Simulation summary

r²SCAN+rVV10 run on O vacancy near the interface of HfO2/SiO2 on Si(001) (model 2), 0.5 Å into the Si from interface 1, the upper (001) face of Si against SiO2, total charge 0, reaction: Si-Si + H2O → Si-OH + H-Si (remark: one path at one site in one model; not checked against measurements) finished: energy of the initial state relative to the neutral site alone and H2O in the gas = -0.66 eV, energy of the transition state relative to the neutral site alone and H2O in the gas = 0.74 eV, energy of the final state relative to the neutral site alone and H2O in the gas = -0.90 eV